Calculations on one Ne atom in amorphous AlN (at one cell's lowest site, centred 2.47 Å from the nearest atom of the undisturbed glass, closest contact Ne to Al 2.52 Å, at rest) with r2SCAN+rVV10 (remark: a learned potential made the glass) yield a Ne Bader charge of -0.08 e, a maximum displacement d_max of any glass atom of 0.06 Å and a strain energy E_strain of the host glass of 0.04 eV. Calculations on one Ne atom in non-crystalline SiO2 (at one cell's bottleneck, in a ring of 7 Si and 7 O atoms, centred 2.26 Å from the nearest atom of the undisturbed glass, closest contact Ne to O 2.43 Å, at the transition state) with r2SCAN+rVV10 (remark: a learned potential made the glass) yield a Ne Bader charge of -0.03 e, a maximum displacement d_max of any glass atom of 0.19 Å and a strain energy E_strain of the host glass of 0.10 eV. Calculations on one Ne atom in non-crystalline Si4O5N2 (at one cell's lowest site, centred 2.79 Å from the nearest atom of the undisturbed glass, closest contact Ne to O 2.82 Å, at rest) with r2SCAN+rVV10 (remark: a learned potential made the glass) yield a Ne Bader charge of -0.02 e, a maximum displacement d_max of any glass atom of 0.03 Å and a strain energy E_strain of the host glass of 0.00 eV. Calculations on one Ne atom in amorphous Nb2O5 (at one cell's bottleneck, in a ring of 6 Nb and 6 O atoms, centred 2.04 Å from the nearest atom of the undisturbed glass, closest contact Ne to O 2.56 Å, at the transition state) with r2SCAN+rVV10 (remark: a learned potential made the glass; bonds of the glass change) yield a Ne Bader charge of -0.03 e, a maximum displacement d_max of any glass atom of 0.64 Å and a strain energy E_strain of the host glass of 0.14 eV.